Computed values

r2SCAN gives the S-containing (21-31) twin boundary (TB) in HCP Ru (with 1.07 solute atoms per square nanometre) (remark: this method missed its lab check) a min. E_seg, E(most stable segregation site) − E(most stable site in bulk Ru) of -2.42 eV.